crystal	case	theory	O-Al distance (additional bond between the two reactants) [Å]	O-Al Mayer bond order (additional bond between the two reactants)	total Hirshfeld charge on the first reactant's atoms [e]
product complex (PC) for the ligand exchange MoO(CH3)2Cl2(g) + Al(CH3)3(g) → MoO(CH3)3Cl(g) + Al(CH3)2Cl(g)	multiplicity: singlet	ωB97X-V	1.93	0.51	-0.01